Calculated properties

1. (0001)-oriented α-Al2O3 with a hydroxylated surface (15.3 bridging OH sites/nm²), band of the antisymmetric Al-O stretch of O bonded to two Al and Hf (mixed with the skeletal bend at Al bonded to six O; antisymmetric Al-O stretch of OH bonded to two Al; one mode per cell) at the reacting site after the step O-H* + Hf(OMe)4 → O-Hf(OMe)3* + MeOH, 1.4 nm² per periodic cell: rev-vdW-DF2 (remark: such values missed their lab check in r2SCAN+rVV10; the product may have lower forms; less sure, as it couples to atoms that were held) harmonic normal-mode frequency 619 cm⁻¹
2. a-Si2N2O slab carrying 1.7 NH2, 3.4 OH and 3.4 NH per nm² of surface, etch step (*NH)2(*O)Si(OH) + HF(g) + NH3(g) → (*NH)2SiF(OH) + *OH + NH3(g) (HF breaking the Si-O back bond, with NH3 as the proton's relay), site: Si, initial bonds: O 1.62 Å, O 1.66 Å, N 1.70 Å, N 1.73 Å, bond broken: 1.66 Å, cell area: 1.18 nm²: r2SCAN+rVV10 (remark: this method missed its lab check on barriers; a higher saddle may lie on the way; its edge-sharing tetrahedra may be unusually reactive; one patch of a glass that a learned potential made; one site of one small amorphous model; the surface is metastable, as it has a lower form) TS energy relative to isolated reactants -0.47 eV, reverse barrier from the adsorbed products 0.99 eV
3. clean InSb(110), reaction Zn(C2H5)2(g) → ZnC2H5* + C2H5* (dissociative adsorption; ZnC2H5 goes to the Sb atom and C2H5 to the In atom) at two bonded surface atoms (bare In and bare Sb), 1.80 nm² cell: ωB97M-V//r2SCAN+rVV10 (remark: r2SCAN+rVV10 missed its lab check on barriers) activation barrier relative to the adsorbed state 0.56 eV, ETS relative to separated reactants -0.42 eV, reverse activation barrier Ea(rev) 0.72 eV, maximum uphill energy along the reaction pathway, from any state to any later one 0.56 eV
4. amorphous In-Ga-Zn oxide (In:Ga:Zn = 3:1:1), In atom (neighbours O at 2.08, 2.15, 2.16, 2.23 and 2.30 Å; H at 1.97 Å; nearest metal Ga at 3.06 Å; 1.97 Å from the defect) at an O vacancy holding one H (charge +1; as H on metal; the missing O was bonded to 3 In; nearest metals In at 2.0 Å, In at 2.1 Å, In at 2.3 Å, Zn at 2.8 Å and Ga at 3.3 Å): DFT (r2SCAN) (remark: not checked against measurements; a learned potential made the glass; includes a lasting rearrangement of the glass; without the cell's charged background, about 0.2 eV higher per unit of positive charge; with the core hole its sign may differ) In 1s BE shift (initial state only) vs. mean In BE of the defect-free film 0.09 eV, initial-state indium 1s core-electron binding energy minus that of the same atom without the defect 0.19 eV
5. diamond (Fd-3m) with Tl on 1.56% of the C sites (2.8×10²¹ cm⁻³), periodic array of neutral dopants, at the undoped r2SCAN lattice, no spin-orbit coupling: LAK on r2SCAN geometries (remark: not checked against measurements) doping-induced shift of the lowest sublevel of the split conduction band edge (majority spin) -0.001 eV, fraction of the majority-spin conduction-band-edge spectral weight in the lowest of its split levels 56 %, change in energy on doping of the second-lowest component of the split majority-spin conduction band edge 0.050 eV, majority-spin spectral weight of the second-lowest split conduction-band-edge level 30 %
6. amorphous 2:1:1 indium-gallium-zinc oxide, O atom (bonded to 2 Ga and 1 Zn at 1.83 to 2.05 Å), pristine, quenched model 8: DFT (r2SCAN) (remark: such values missed their lab check; a learned potential made the glass) nuclear quadrupole coupling constant C_Q of ¹⁷O -5.10 MHz, quadrupolar asymmetry parameter ηQ 0.85
7. β-Si3N4 (0001) facet functionalized with NH2 at 6.0/nm² and NH at 6.0/nm², N atom (in Cl3H5HfN3Ti; bonded to H, Ti and Hf) of the adsorbed product of the step Hf-N-H* + TiCl4 → Hf-N-TiCl3* + HCl (earlier: HfCl4 binds at N-H and loses Cl as HCl, then NH3 replaces the grafted group's Cl with NH2, releasing HCl (three times)), 0.67 nm⁻² coverage: r2SCAN+rVV10 (remark: the product may have lower forms) d_N-H 1.02 Å, d_N-Ti 1.86 Å, d_N-Hf 2.11 Å, vertical position with respect to the top non-H surface atom prior to adsorption 2.1 Å
8. InGaZnO4 (R3m) with Pb on 25% of the Zn sites (3.1×10²¹ cm⁻³), crystal with Ga and Zn in separate layers, periodic array of neutral dopants, at the undoped r2SCAN lattice, site symmetry m, no spin-orbit coupling: HSE06 on r2SCAN geometries (remark: not checked against measurements; the host is distorted throughout the cell) centroid of the Pb p resonance in the conduction band relative to E_VBM 6.94 eV, bottom of the Pb p level in the conduction band (above the valence band edge) 6.72 eV, top of the lead p level in the conduction band, referenced to the valence band top 7.02 eV, occupation of the Pb p level in the conduction band 0.0 %, share on Pb of the Pb p level in the conduction band 35 %
9. Ti(N(CH3)2)4(g) + 2SiH4(g) = TiSi2(s) + 2HN(CH3)2(g) + 2CH3NCH2(g) + 4H2(g): CCSD(T) with measured sublimation enthalpies and rev-vdW-DF2's formation energy of the solid 298 K reaction enthalpy 1.67 eV
10. solid Re(C13H19)(CO)2 (C13H19 has SMILES C=CCCc1c(C)c(C)c(C)[c-]1C), molecular crystal, space group P21/c, 4 formula units per primitive cell: r2SCAN-D4//rev-vdW-DF2 (remark: the same calculation in rev-vdW-DF2 missed its lab check on differences between like compounds) static sublimation energy without vibrational contributions 109.5 kJ mol⁻¹, sublimation enthalpy at 298 K, estimated as the static lattice energy magnitude minus 2RT 104.6 kJ mol⁻¹, static sublimation energy (D4 dispersion term only) 66.5 kJ mol⁻¹
11. hydroxylated monoclinic ZrO2(-111), with 4.5 bridging OH per nm², Cl atom (bonded to Al, and to Zr of the surface) of intact adsorbed AlCl3, coverage 0.75 per nm²: PBEsol ΔSCF on r2SCAN+rVV10 geometries (remark: not checked against measurements; a bond of the surface opens) chemical shift ΔEb of the chlorine 2p3/2 binding energy relative to chlorine bonded to aluminum in AlCl3 vapour -2.90 eV
12. protolytic elimination of HF from GaFI2 + HI to form GaI3 in the gas phase: PBE0-D3(BJ)//ωB97X-D3(BJ) (remark: the same calculation in ωB97M-V missed its lab check on activation energies) Δ‡H at 298 K (singlet PES, referenced to separated reactants) -22.2 kJ mol⁻¹
13. amorphous InGaZnO4 with 6.9 OH per nm², band of the Hf-Cl stretch of Cl bonded to Hf (the higher in wavenumber of 2 such; one mode per cell) at the reacting site before the step O-H* + O-HfCl3* → (O)2HfCl2* + HCl (earlier: HfCl4 binds at O-H and loses Cl as HCl), 1.2 nm² cell: r2SCAN+rVV10 (remark: such values missed their lab check in r2SCAN+rVV10; one small patch, and a learned potential made the glass) harmonic normal-mode frequency 386 cm⁻¹, harmonic wavenumber with deuterium substituted for hydrogen 386 cm⁻¹
14. WSe2, W primary knock-on atom (PKA), 2H polytype, coordination 6 to Se, 150-atom box at 0 K, r2SCAN+rVV10-relaxed lattice, recoil direction about 3° from [10-10], 65° away from a neighbour bond, impact parameter 1.5 Å relative to the W atom 2.9 Å ahead: r2SCAN molecular dynamics maximum excursion d_max of the primary knock-on atom (PKA) following a recoil of 27.1 eV 3.06 Å, maximum excursion d_max of the primary knock-on atom (PKA) following a recoil of 29.7 eV 3.08 Å
15. W(110) with 0.9 F per nm² on its terrace, etch step *WOF2 + *F → WOF3(g) (the W is an adatom, and takes F from the terrace), 1.13 nm² cell: rev-vdW-DF2//r2SCAN+rVV10 (remark: not checked against measurements) ΔE to the adsorbed final state, prior to desorption 0.34 eV, energy change to the adsorbed product in its lowest-energy binding mode found -0.12 eV
16. (2×2) adatom and rest-atom reconstruction of bare Si(111), C atom (in CH3In; bonded to 3 H and In) of reacted InMe3 (split into CH3In (on Si) and 2 × CH3 (on Si)), 0.65 nm⁻² coverage: r2SCAN ΔSCF on r2SCAN+rVV10 geometries (remark: not checked against measurements; the real surface's full reconstruction is left out; other products may be lower) C 1s core-level shift relative to C bonded to 3 H and In in gas-phase InMe3 -1.23 eV, initial-state component of the C 1s core-level shift (CLS) with respect to C bonded to 3 H and In in the free InMe3 molecule 0.65 eV, screening part of the carbon 1s chemical shift, ref. C bound to 3 H and In in gaseous TMIn -1.88 eV